{"formula": "wurtzite AlN", "sg": "P63mc", "case": "C on N's site next to Hf on Al's site, charge +1, spin 1/2, about C3v symmetry, nucleus: Al with 3 N at 1.87 to 1.89 Å and 1 C at 1.97 Å, 1.97 Å from the atom with the most spin, mean of 3 alike", "xc": "PBEsol on HSE06 geometries", "remark": "the isotropic part lacks core polarization", "isotropic hyperfine parameter a for ²⁷Al [MHz]": -18.5, "²⁷Al dipolar hyperfine coupling b (A∥ = a_iso + 2b) [MHz]": 1.54}
{"formula": "θ-Al₂O₃", "case": "Hf_Al–Mg_Al complex, charge -1, spin 1/2, on the Al site with 6 O at a mean 1.93 Å and the Al site with 6 O at a mean 1.93 Å, about C1 symmetry, nucleus: Al with 6 O at 1.80 to 1.98 Å, 3.06 Å from the atom with the most spin", "xc": "PBEsol on HSE06 geometries", "remark": "the isotropic part lacks core polarization", "isotropic hyperfine parameter a for ²⁷Al [MHz]": 82.8, "²⁷Al dipolar hyperfine coupling b (A∥ = a_iso + 2b) [MHz]": 1.51}